H$_{2}$ dissociation (H$_{2}$* → 2 H*) on Mo(321) with 2.7 preadsorbed CH$_{2}$CHCH$_{2}$ per nm², cell cross-section 1.11 nm^2
functional: harmonic transition-state theory on optB88-vdW//rev-vdW-DF2
remark: the same calculation in rev-vdW-DF2 missed its lab check on clean surfaces' barriers
log10 k$_{f}$(200 °C) in s⁻¹: 12.7
log10 k$_{f}$(300 °C) in s⁻¹: 12.7
log10 k$_{f}$(400 °C) in s⁻¹: 12.8
log10 of the reverse rate constant in s⁻¹ at 300 °C, per site at unit coverages: 3.5
common logarithm of the reaction probability per surface collision from the gas phase at 300 °C, layer blocking not included: -0.2

*Al(CH$_{3}$CH(CH$_{2}$)CH$_{3}$)3Cl → *Al(CH$_{3}$CH(CH$_{2}$)CH$_{3}$)3 + *Cl on RuAl(110) (Al/Ru termination)
functional: harmonic transition-state theory on optB88-vdW//rev-vdW-DF2
remark: the same calculation in rev-vdW-DF2 missed its lab check on barriers; the barrier may be too low, as DFT didn't follow the whole path
log10 k$_{f}$(200 °C) in s⁻¹: 7.9
log10 k$_{f}$(300 °C) in s⁻¹: 8.8
log10 k$_{f}$(400 °C) in s⁻¹: 9.4
log10 of the reverse rate constant in s⁻¹ at 300 °C, per site at unit coverages: 2.8

reaction AlH3(N(CH3)3)* → AlH2(N(CH3)3)* + H* on Al-terminated θ-CuAl2(001) precovered with 0.5 iPr-amd per nm², 1.83 nm² cell, iPr-amd: N,N'-diisopropylacetamidinate
functional: harmonic transition-state theory on optB88-vdW//rev-vdW-DF2
remark: the same calculation in rev-vdW-DF2 missed its lab check on clean surfaces' barriers; may be too fast, as any rise to the separated fragments isn't counted
log10 k$_{f}$(200 °C) in s⁻¹: 6.7
log10 k$_{f}$(300 °C) in s⁻¹: 7.9
log10 k$_{f}$(400 °C) in s⁻¹: 8.8
common logarithm of the reaction probability per surface collision from the gas phase at 300 °C, layer blocking not included: 0.0

F atom transfer from adsorbed SiHF$_{3}$ to the Si-terminated Mo$_{5}$Si$_{3}$(110) surface, leaving SiHF$_{2}$*
functional: harmonic transition-state theory on RPBE//rev-vdW-DF2
remark: the reactant is unbound in this method, so this means little
log10 k$_{f}$(200 °C) in s⁻¹: -0.4
log10 k$_{f}$(300 °C) in s⁻¹: 1.6
log10 k$_{f}$(400 °C) in s⁻¹: 3.1

N$_{2}$H$_{4}$* → 2 NH$_{2}$* on CH$_{2}$CHCH$_{2}$-precovered Rh(211) (2.8 CH$_{2}$CHCH$_{2}$/nm²), cell cross-section 1.07 nm^2
functional: harmonic transition-state theory on optB88-vdW//rev-vdW-DF2
remark: the same calculation in rev-vdW-DF2 missed its lab check on clean surfaces' barriers
log10 k$_{f}$(200 °C) in s⁻¹: 9.8
log10 k$_{f}$(300 °C) in s⁻¹: 10.4
log10 k$_{f}$(400 °C) in s⁻¹: 10.9
log10 of the reverse rate constant in s⁻¹ at 300 °C, per site at unit coverages: -5.2

reaction Co(tmeda)Cl* → CoCl* + tmeda* on Co/Si-terminated CoSi(100), tmeda: tetramethylethylenediamine
functional: harmonic transition-state theory on RPBE//rev-vdW-DF2
log10 k$_{f}$(200 °C) in s⁻¹: 11.1
log10 k$_{f}$(300 °C) in s⁻¹: 11.6
log10 k$_{f}$(400 °C) in s⁻¹: 11.9
log10 of the reverse rate constant in s⁻¹ at 300 °C, per site at unit coverages: 11.4

BHF* → BF* + H* on Ir(100)
functional: harmonic transition-state theory on optB88-vdW//rev-vdW-DF2
remark: the same calculation in rev-vdW-DF2 missed its lab check on barriers; the saddle is mainly another motion than the bond's breaking
log10 k$_{f}$(200 °C) in s⁻¹: 12.1
log10 k$_{f}$(300 °C) in s⁻¹: 12.1
log10 k$_{f}$(400 °C) in s⁻¹: 12.1
log10 of the reverse rate constant in s⁻¹ at 300 °C, per site at unit coverages: -1.1

AlH(CH$_{3}$)$_{2}$* ⟶ AlH(CH$_{3}$)* + CH$_{3}$* on Al/Rh-terminated RhAl(110) with a CH$_{2}$CHCH$_{2}$ areal density of 3.0 per nm², cell cross-section 1.01 nm^2
functional: harmonic transition-state theory on RPBE//rev-vdW-DF2
remark: the saddle has no imaginary mode on a rigid slab
log10 k$_{f}$(200 °C) in s⁻¹: 0.5
log10 k$_{f}$(300 °C) in s⁻¹: 2.6
log10 k$_{f}$(400 °C) in s⁻¹: 4.1
log10 of the reverse rate constant in s⁻¹ at 300 °C, per site at unit coverages: 0.7
common logarithm of the reaction probability per surface collision from the gas phase at 300 °C, layer blocking not included: -5.3

decomposition SiBr$_{2}$N(CH$_{3}$)$_{2}$* → N(CH$_{3}$)$_{2}$* + SiBr$_{2}$* on MoSi$_{2}$(110) (tetragonal, Mo/Si-terminated)
functional: harmonic transition-state theory on r2SCAN+rVV10//rev-vdW-DF2
remark: the same calculation in rev-vdW-DF2 missed its lab check on barriers
log10 k$_{f}$(200 °C) in s⁻¹: -1.4
log10 k$_{f}$(300 °C) in s⁻¹: 1.1
log10 k$_{f}$(400 °C) in s⁻¹: 2.9
log10 of the reverse rate constant in s⁻¹ at 300 °C, per site at unit coverages: 0.6

splitting of adsorbed TiBr$_{4}$ into adsorbed TiBr$_{3}$ and one bromine adatom on Al-terminated Al$_{3}$Ti(110) with aluminum predeposited at an areal density of 17.1 atoms/nm², cell cross-section 1.4 nm^2
functional: harmonic transition-state theory on rev-vdW-DF2
remark: this method missed its lab check on clean surfaces' barriers; DFT didn't follow the whole path; may be too fast, as any rise to the separated fragments isn't counted
log10 k$_{f}$(200 °C) in s⁻¹: 11.9
log10 k$_{f}$(300 °C) in s⁻¹: 11.9
log10 k$_{f}$(400 °C) in s⁻¹: 12.0
log10 of the reactive sticking probability at 300 °C: 0.0

decomposition of AlI$_{3}$* to AlI$_{2}$* + I* over Al/Co-terminated CoAl(110) in the presence of coadsorbed PF$_{3}$ (3.3 nm⁻²), cell cross-section 0.91 nm^2
functional: harmonic transition-state theory on r2SCAN+rVV10//rev-vdW-DF2
remark: the same calculation in rev-vdW-DF2 missed its lab check on clean surfaces' barriers; an adsorbed state may be short-lived; the layer rearranges into a higher form than its reference, and a lower one may exist; the slab's lower magnetic state isn't used; may be too fast, as any rise to the separated fragments isn't counted
log10 k$_{f}$(200 °C) in s⁻¹: 10.2
log10 k$_{f}$(300 °C) in s⁻¹: 10.6
log10 k$_{f}$(400 °C) in s⁻¹: 10.9

the reaction Si2Cl6* → SiCl2SiCl3* + Cl* on Co/Si-terminated CoSi2(110)
functional: harmonic transition-state theory on rev-vdW-DF2
remark: this method missed its lab check on barriers; DFT didn't follow the whole path
log10 k$_{f}$(200 °C) in s⁻¹: 8.4
log10 k$_{f}$(300 °C) in s⁻¹: 9.0
log10 k$_{f}$(400 °C) in s⁻¹: 9.5
log10 of the reverse rate constant in s⁻¹ at 300 °C, per site at unit coverages: -1.4
log10 of the reactive sticking probability at 300 °C: -3.4

reaction Ru(EtCp)2* → Ru(EtCp)* + (EtCp)* on Ru(10-15) precovered with 5.9 O per nm², cell cross-section 1.69 nm^2
functional: harmonic transition-state theory on r2SCAN+rVV10//rev-vdW-DF2
remark: the same calculation in rev-vdW-DF2 missed its lab check on clean surfaces' barriers; the layer rearranges into a higher form than its reference, and a lower one may exist; an adsorbate's ring lies on the surface, and has nearly left its metal; an adsorbed state may be short-lived; the search may have missed a lower arrangement of the layer; may be too fast, as any rise to the separated fragments isn't counted
log10 k$_{f}$(200 °C) in s⁻¹: 6.8
log10 k$_{f}$(300 °C) in s⁻¹: 7.9
log10 k$_{f}$(400 °C) in s⁻¹: 8.8

surface step Si$_{3}$H$_{8}$* → SiH$_{3}$SiH$_{2}$* + SiH$_{3}$* on NiSi(111), nickel/silicon-terminated, precovered by 0.6 iPr-dad per nm², 1.54 nm² cell, iPr-dad: 1,4-diisopropyl-1,4-diazabutadiene
functional: harmonic transition-state theory on RPBE//rev-vdW-DF2
remark: an adsorbed state may be short-lived; a lower path, on which other bonds change too, may exist; the reactant is unbound in this method, so this means little
log10 k$_{f}$(200 °C) in s⁻¹: 2.2
log10 k$_{f}$(300 °C) in s⁻¹: 3.6
log10 k$_{f}$(400 °C) in s⁻¹: 4.6

the reaction Zr(MeCp)2* + H* → Zr(MeCp)* + MeCpH* on Al-terminated D023-ZrAl3(110), MeCpH: 1-methylcyclopentadiene
functional: harmonic transition-state theory on r2SCAN+rVV10//rev-vdW-DF2
remark: the same calculation in rev-vdW-DF2 missed its lab check on barriers; the saddle is only one stage's, and another may be higher; DFT didn't follow the whole path; an earlier saddle may be higher
log10 k$_{fwd}$ (s⁻¹ per site, unit coverages) at 200 °C: 4.4
log10 k$_{fwd}$ (s⁻¹ per site, unit coverages) at 300 °C: 5.9
log10 k$_{fwd}$ (s⁻¹ per site, unit coverages) at 400 °C: 6.9
log10 of the reverse rate constant in s⁻¹ at 300 °C, per site at unit coverages: 7.3

reaction Ni(CH3CH(CH2)CH3)Cl* + H* → NiCl* + CH3CH(CH3)CH3* on Al-terminated Ni2Al3(10-11)
functional: harmonic transition-state theory on r2SCAN+rVV10//rev-vdW-DF2
remark: the same calculation in rev-vdW-DF2 missed its lab check on barriers; the path may rise further; only an estimate, as no saddle converged
log10 k$_{fwd}$ (s⁻¹ per site, unit coverages) at 200 °C: 1.5
log10 k$_{fwd}$ (s⁻¹ per site, unit coverages) at 300 °C: 3.5
log10 k$_{fwd}$ (s⁻¹ per site, unit coverages) at 400 °C: 4.9
log10 of the reverse rate constant in s⁻¹ at 300 °C, per site at unit coverages: 5.4